- Zn2SiS4 (Pmn2_1): an optimally tuned hybrid (PBE-based) optimally tuned short-range exact-exchange fraction 33.0 %, WF spread Ω for the orbital used to tune the hybrid 1.97 Å²
- Th3Ni2PtP4 (I-42d): DFT-r2SCAN ρ 9.81 g/cm3, energy relative to competing phases 144 meV atom⁻¹, cohesive energy per atom 5.86 eV atom⁻¹
- Pd2Se3S (P21): optB88-vdW E_form -0.3 eV atom⁻¹
- alpha-Al3Ce: DFT-PBE bulk modulus B 68 GPa; vs observed: bulk modulus 46 GPa
- ReCrO4F2 (P1): r2SCAN+U bulk modulus B 42 GPa
- Ga9Ir2Np3 (Immm): DFT-r2SCAN magnetic moment per atom 0.3 μB per atom
- Fe2CsSe3 (Cmcm): DFT-r2SCAN magnetic moment per atom 0.0 μB per atom
- Pd (Fm-3m), no spin: DFT-PBE ρ 11.53 g/cm3, cohesive energy per atom 3.71 eV atom⁻¹, DOS at EF 2.57 per eV per atom; vs observed: Pd (Fm-3m): density 12 g/cm³ (at STP); Pd (fcc, Fm-3m): cohesive energy 3.89 eV per atom